Simulation summary

Ge(100)-(2×1):Cl (one Cl per dimer atom) with 18.8 O per nm² adsorbed, removal of one surface atom as GeCl(g), cell area 1.28 nm² / rev-vdW-DF2//r²SCAN+rVV10 (remark: not checked against measurements; a rebuilt layer, which a real surface needn't reach; an upper bound) / E_rem, lowest value among the sites found, any ligands sourced from the surface 3.06 eV
amorphous Ga-Zn oxide (Ga:Zn = 5:1), Ga atom (bonded to 4 O; to 5 O without the defect; 2.28 Å from the defect) at an O vacancy (charge 0; the missing O was bonded to 3 Ga; nearest metals Ga at 1.5 Å, Ga at 1.6 Å, Ga at 2.3 Å, Ga at 3.4 Å and Ga at 3.4 Å) / HSE06 on r²SCAN geometries (remark: such values missed their lab check; a learned potential made the glass) / ⁷¹Ga quadrupolar coupling constant C_Q -16.3 MHz
TiN(001)/a-Ta2O5/TiN(001) (+5.2 O/nm²), O atom (bonded to 1 Ti at 1.84 Å and 1 Ta at 1.92 Å with an angle of 153°; 3.5 Å from the defect's centre; 2.0 Å into the amorphous Ta2O5 from the electrode's outer plane) at interstitial H (2.4 Å into the amorphous Ta2O5 from the electrode's outer plane) in a stack / LAK ΔSCF on r²SCAN geometries (remark: atoms' shifts narrowly missed their lab check; one small model of the interface; the oxide's binding energies are probably too high) / O 1s CEBE (zero at EF, scale calibrated to one measured line) 530.06 eV
Br-precovered (8.8 atoms/nm²), Si-terminated C54-TiSi2(111) with adsorbed SiH3CH3, A = 1.36 nm² / rev-vdW-DF2 (remark: this method missed its lab check on clean surfaces; the surface itself rearranges; an adsorbed state may be short-lived; the layer has a lower arrangement that the search missed; the search may have missed a lower arrangement of the layer; may include a further rebuilding of the surface; the layer is metastable) / chemisorption or physisorption energy (negative if bound) -0.27 eV
gas-phase DEA of the β-diketonate compound Pt(NH2)(acac) to Pt(NH2)⁻ plus a neutral acetylacetonate radical, acac: acetylacetonato / B2GP-PLYP-D3(BJ)//ωB97X-D3(BJ) (remark: not checked against measurements) / thermochemical threshold Eth(0 K) 2.14 eV
amorphous 1:3:2 indium-gallium-zinc oxide, O atom (neighbours Ga at 1.84 Å (which has 4 O), Zn at 1.93 Å (4 O), In at 2.15 Å (5 O)), non-defective cell, melt-quench realization 6, spectrum broadened by 1 eV, photon energies calibrated using the experimental ZnO peak / r²SCAN with a full core hole (remark: such values missed their lab check; a learned potential made the glass) / O K-edge onset energy (σ = 0.25 Mb) 531.84 eV / center of mass of the O K-edge XAS spectrum between 528 and 548 eV 538.48 eV / O K-edge XAS peak position (1st of 3 peaks) 533.9 eV / energy position of oxygen K-edge XANES peak 2 of 3 541.0 eV / energy of the 3rd of 3 peaks in the O K-edge XAS spectrum 545.7 eV
aqueous cleavage of the Si-O bond of Si(OH)-O at a corner of the cube Si8O12, whose other corners bear H (a cluster model of SiO2) by HF with H3O⁺, 3 additional explicit water molecules, 1 M preassociated etchant, associative pathway / r²SCAN-D4/SMD//B3LYP-D4 (remark: this method missed its lab check) / G(reactant complex) − G(separated reactants) at 25 °C 30.1 kJ/mol / ΔG‡(TS1) vs. separated reactants (Si–F formation + H transfer, 25 °C) 72.7 kJ/mol / ΔGIM relative to the sum of the isolated reactants (adduct intermediate, T = 25 °C) 64.6 kJ/mol / Gibbs free energy of the product complex relative to the separated reactants at 25 °C 9.7 kJ/mol
a-InGaZnO4 at a low density of 5.53 g/cm³, O atom (of a hydroxyl; neighbours Zn at 2.05 Å (which has 4 O), In at 2.16 Å (6 O), In at 2.57 Å (6 O); H at 0.968 Å; 0.97 Å from the defect) at interstitial H (charge +1; as a hydroxyl; nearest metals Zn at 2.4 Å, In at 2.6 Å, In at 2.7 Å, Ga at 2.9 Å and In at 3.4 Å), convolved with a 1 eV broadening function, energies calibrated on the observed peak of ZnO / LAK with a full core hole on r²SCAN geometries (remark: not checked against measurements; a learned potential made the glass; includes a lasting rearrangement of the glass) / σ_peak (O K-edge absorption, 1st of 3 peaks) 1.33 Mb / absolute height of the 2nd of 3 peaks in the oxygen K-edge absorption spectrum 0.77 Mb / σ_peak (O K-edge XAS, peak 3 of 3) 0.64 Mb
an N dangling bond (backed by two Ga and one Al) with added F near the interface of Al2O3 on Al0.25Ga0.75N(0001), 1.3 Å into the Al0.25Ga0.75N from interface 2, the N face, (000-1), of Al0.25Ga0.75N against Al2O3 / HISS (remark: one site in one model; the site was built around H, so may be tight; a lower structure may be missing; the passivant doesn't stay bonded at the defect; the defect moves or rebonds away from this site; not checked against measurements) / E_bind of F (isolated-atom reference, positive = stable against loss of the atom), same charge -1 with and without the atom 2.76 eV / E_bind(F) (isolated-atom reference, exothermic positive, EF at midgap of Al0.25Ga0.75N) 2.76 eV / energy released on binding a free F atom with the Fermi level at the bottom of the Al0.25Ga0.75N conduction band 4.87 eV
aqueous GeH2(OH)-SeGeH3 + H3PO4 reaction (Ge–Se cleavage, GeSe cluster model), 1 M etchant, +3 explicit H2O, direct reaction, no adduct formed / r²SCAN-D4/SMD//B3LYP-D4 (remark: this method missed its lab check) / G(reactant complex) − G(separated reactants) at 25 °C 9.6 kJ/mol / Gibbs free energy of the product complex relative to the separated reactants at 25 °C 39.8 kJ/mol
bare amorphous HfO2, etch step Br2(g) → Br (on 1 Hf and 1 O) + Br (on 1 Hf) (Br2 breaking its Br-Br bond), 1.19 nm² cell / HSE06-D3(BJ)//r²SCAN+rVV10 (remark: not checked against measurements; one patch of a glass that a learned potential made) / reaction energy relative to the separated reactants -1.24 eV / reaction energy of the same dissociation from separated reactants to the lowest-energy product found (bonding may differ from the equation) -1.72 eV
gaseous SiF(NMe2), name: (dimethylamido)fluorosilicon / G0W0@ωB97X-D3(BJ)//ωB97X-D3(BJ) / IE of occupied level 1, numbered from the top with degenerate levels merged 9.5 eV / IE of occupied level 2, numbered from the top with degenerate levels merged 9.7 eV / IE of occupied level 3, numbered from the top with degenerate levels merged 13.6 eV / IE of occupied level 4, numbered from the top with degenerate levels merged 14.4 eV / IE of occupied level 5, numbered from the top with degenerate levels merged 14.8 eV / IE of occupied level 6, numbered from the top with degenerate levels merged 15.2 eV
C2H6–ScSi(010) adsorption system (scandium/silicon surface termination, Miller indices in the c < a < b setting) / rev-vdW-DF2 / change in zero-point energy upon adsorption 0.02 eV / q_Bader(ads) -0.10 e / adsorbate-induced work function change, one adsorbate per 1.16 nm² -0.24 eV / wavenumber of the stiffest harmonic adsorbate mode 3016 cm-1
non-polar orthorhombic (Pbcn) Hf0.5Zr0.5O2 with Al on 6.25% of the cation sites and Ta on 6.25% of the cation sites, clamped to the polar phase's (001) plane at 0% biaxial strain, in its own lowest orientation, one quasi-random Hf14Zr14Al2Ta2O64 cell / DFT-PBEsol (remark: not checked against measurements) / relative energy with respect to the ferroelectric Pca2_1 film 71.5 meV per formula unit
freestanding (011)-oriented Hf0.5Zr0.5O2 thin film 8 cation layers thick, cut from the ferroelectric orthorhombic Pca2_1 phase, P ∥ c, alternating Hf/Zr planes, unpassivated / r²SCAN+rVV10 (remark: the same calculation in HSE06 missed its lab check; it may have no barrier to the lower form; only metastable; the k-mesh can miss a band edge) / ionization energy (IE) from the bulk VBM at the face with positive polarization charge 5.38 eV / IE from the bulk valence band edge (P⁻ face) 7.12 eV
cuprite (Cu2O), point defect H_{i}, charge 0, D2d symmetry, further mode above the host's phonon bands: the only one, largest on an H with 4 Cu as neighbours / DFT-r2SCAN / vibrational frequency in the harmonic approximation 661 cm-1
HCOOH* → CHOH* + O* on Ir(111) at a MeCp precoverage of 1.9 nm⁻², A = 1.61 nm² / harmonic transition-state theory on optB88-vdW//rev-vdW-DF2 (remark: the same calculation in rev-vdW-DF2 missed its lab check on clean surfaces' barriers; any barrier to entering the layer is left out) / log10 of the reactive sticking coefficient at 300 °C, neglecting site blocking by the layer -5.3
the gas-phase oxidative addition RhCl(PF3) + H2S → RhH(SH)Cl(PF3) / PBE0-D3(BJ)//ωB97X-D3(BJ) (remark: the same calculation in ωB97M-V missed its lab check on activation energies; part of the path wasn't followed, so the barrier may be higher) / enthalpy of activation at 298 K measured from the separated reactants along the singlet path -99.6 kJ/mol
AlN, Va_{Al}-Mg_{Al} pair, charge -1, spin 3/2, about Cs symmetry, nucleus: N with 3 Al at 1.84 Å, 3.23 Å from the atom with the most spin / r²SCAN on HSE06 geometries (remark: in a test radical the isotropic part was over 25% off the all-electron value) / isotropic ¹⁴N hfcc 12.3 MHz / nitrogen-14 anisotropic hyperfine parameter (A∥ − a)/2 5.94 MHz
amorphous 2:1:2 indium-gallium-zinc oxide, Zn atom (bonded to 4 O; 3.59 Å from the defect) at an O vacancy with one H 2.9 Å away (charge -1; as H on metal; the missing O was bonded to 2 Ga and 1 Zn; the metals nearest to the vacant site are In at 2.1 Å, In at 2.1 Å, Zn at 2.2 Å, Zn at 3.3 Å and Ga at 3.4 Å) / HSE06 on r²SCAN geometries (remark: such values missed their lab check; a learned potential made the glass; it may ionize in a larger cell; metals trap two of the electrons, and in HSE06 such forms are almost never as stable as charge +1; includes a lasting rearrangement of the glass) / nuclear quadrupole coupling constant C_Q of ⁶⁷Zn 16.3 MHz
amorphous 3:2:1 indium-gallium-zinc oxide, O atom (neighbours Zn at 1.96 Å (which has 3 O), In at 2.12 Å (5 O), In at 2.25 Å (5 O), In at 2.26 Å (6 O); 2.36 Å from the defect) at an O vacancy holding one H (charge 0; as H on metal; the missing O was bonded to 1 In, 1 Ga and 2 Zn; nearest metals Zn at 1.9 Å, Ga at 1.9 Å, Zn at 2.4 Å, In at 2.4 Å and Ga at 2.6 Å) / HSE06 on r²SCAN geometries (remark: a learned potential made the glass; this form is never the stable one in HSE06) / integrated s spin density within the atom's PAW sphere 0.004 electrons / p-orbital spin population in the atom's PAW sphere 0.050 electrons
gas-phase ligand-exchange reaction NbI5 + SiCl4 → NbClI4 + SiCl3I / transition-state theory with Eckart tunneling on ωB97M-V//ωB97X-D3(BJ) (remark: not checked against measurements) / log₁₀ of the rate coefficient in cm³ molecule⁻¹ s⁻¹ at 100 °C in the high-pressure limit -29.7 / log₁₀ of the rate coefficient in cm³ molecule⁻¹ s⁻¹ at 200 °C in the high-pressure limit -26.7 / log₁₀ of the rate coefficient in cm³ molecule⁻¹ s⁻¹ at 300 °C in the high-pressure limit -24.8 / log₁₀ of the rate coefficient in cm³ molecule⁻¹ s⁻¹ at 400 °C in the high-pressure limit -23.4
β-Si3N4, point defect Sc_{Si}, charge 0, spin 1/2, about Cs symmetry, nucleus: Si with 4 N at 1.71 to 1.74 Å, 1.74 Å from the atom with the most spin, the lower in isotropic coupling's size of 2 such / DFT-HSE06 (remark: the isotropic part lacks core polarization) / smallest-magnitude principal value of the ²⁹Si hyperfine tensor 23.7 MHz / intermediate-magnitude principal value of the ²⁹Si hyperfine tensor 24.0 MHz / ²⁹Si principal hyperfine coupling constant of largest magnitude 24.8 MHz
a-In-Zn-O (cation ratio In:Zn = 1:2), O atom (bonded to 1 In and 3 Zn; 3.25 Å from the defect) at interstitial H (charge +1; as a hydroxyl; nearest metals Zn at 2.3 Å, Zn at 2.4 Å, Zn at 2.6 Å, Zn at 2.6 Å and Zn at 2.6 Å) / LAK on r²SCAN geometries (remark: such values missed their lab check; a learned potential made the glass; the sign means little, as η is near 1) / ¹⁷O QCC (C_Q) -1.25 MHz